Formula, Symmetry, System, Method, Remark, Substitution energy [eV]
In2Au2Sn, "P-3m1, No. 164", "Cu dopant on an Au site, 1 of 12 replaced", r2SCAN+SOC, doubtful: it includes the strain energy of another functional's geometry, 0.7